DFT results

Task: estimate the HSE06 result for a nanosheet of ZrS2.
Answer: EA 5.02 eV

Q: What does r²SCAN give for a sheet of SnPtS2Se2 (+0.5% uniaxial strain in its plane, at right angles to a shortest lattice vector) (remark: doubtful)?
A: The EA is 4.62 eV.

Task: estimate the PBE result for a nanosheet of BP.
Answer: EA 4.23 eV

Task: estimate the LDA result for a nanosheet of SnO (remark: doubtful: it relaxed to a cell whose proportions differ from the given one's by over 8%).
Answer: EA 3.28 eV

Q: What does HSEsol give for a nanosheet of GeSb2Se4 (uniaxial strain of -2% in the sheet plane, transverse to the shortest primitive vector) (remark: doubtful)?
A: The EA is 4.71 eV.

Q: What does SCAN give for a sheet of Sb4S3SeTe2 (+4% uniaxial strain along a shortest lattice vector) (remark: doubtful)?
A: The EA is 4.83 eV.

Task: estimate the LAK result for a sheet of Sn2STe (+4% biaxial strain in its plane).
Answer: EA 3.39 eV

Q: What does PBEsol give for a sheet of Bi2Te3?
A: The EA is 4.43 eV.

Q: What does PBE0@PBE give for a sheet of LiO4I?
A: The EA is 4.66 eV.

Q: What does PBEsol give for a nanosheet of Bi2MnS4 (under an in-plane biaxial strain of -1%)?
A: The EA is 4.68 eV.

Q: What does LDA give for a sheet of GeSb2S4 (remark: doubtful)?
A: The EA is 5.78 eV.

Q: What does r²SCAN give for a nanosheet of ordered PbS0.5Se0.5 (uniaxial strain of -1% in the sheet plane, transverse to the shortest primitive vector) (remark: doubtful)?
A: The EA is 2.72 eV.

Q: What does PBEsol give for a nanosheet of ordered Ge0.5Sn0.5Se2?
A: The EA is 5.52 eV.

Q: What does LDA give for a nanosheet of CrAgP2Se6 (uniaxial strain of +2.4% in the sheet plane, transverse to the shortest primitive vector)?
A: The EA is 4.67 eV.

Q: What does revPBE give for a nanosheet of GeS?
A: The EA is 3.05 eV.

Task: estimate the SCAN result for a nanosheet of Pt2TiS2Se4 (uniaxially strained by +1% along a shortest lattice vector) (remark: doubtful).
Answer: EA 4.90 eV

Task: estimate the LDA result for a nanosheet of ReWNbS6 (uniaxial strain of +0.5% in the sheet plane, transverse to the shortest primitive vector).
Answer: EA 4.72 eV

Q: What does r²SCAN give for a nanosheet of Sb2SeTe2 (under an in-plane biaxial strain of +0.8%) (remark: doubtful)?
A: The EA is 4.15 eV.

Task: estimate the PBE result for a nanosheet of CrOCl.
Answer: EA 4.81 eV

Q: What does RPBE+D3 give for a nanosheet of Bi2Se2Te (under an in-plane biaxial strain of +0.8%)?
A: The EA is 4.80 eV.

Q: What does PW91 give for a sheet of GeSe?
A: The EA is 3.44 eV.

Q: What does HSE06 give for a sheet of As4Se3S3 (+1% uniaxial strain along a shortest lattice vector) (remark: doubtful)?
A: The EA is 3.36 eV.

Task: estimate the PBE0@PBE result for a nanosheet of Sn3HfSe6S2 (under an in-plane biaxial strain of -1.5%).
Answer: EA 5.24 eV

Task: estimate the MS2 result for a nanosheet of WS2.
Answer: EA 3.84 eV